orthorhombic NiGe (Pnma), (100) surface, 5.4 Å film / DFT-PBEsol / workfunction: 4.52 eV